{"compound": "RbKHgBr4", "space_group": "P2_1/m", "method": "r²SCAN+rVV10", "density of states effective mass for electrons [m0]": 0.54, "300 K effective density of conduction-band states NC [cm^-3]": 9.8e+18, "energy separation to the next conduction band [eV]": 0.56, "hole effective mass mh* [m0]": 1.2, "hole density-of-states effective mass [m0]": 3.9, "hole effective density of states (Nv) at room temperature [cm^-3]": 1.9e+20}
{"compound": "YAgSnTe3", "space_group": "Cmcm", "method": "r²SCAN+rVV10", "density of states effective mass for electrons [m0]": 0.78, "300 K effective density of conduction-band states NC [cm^-3]": 1.7e+19, "energy separation to the next conduction band [eV]": 0.61, "hole effective mass mh* [m0]": 0.43, "hole density-of-states effective mass [m0]": 1.1, "hole effective density of states (Nv) at room temperature [cm^-3]": 2.9e+19}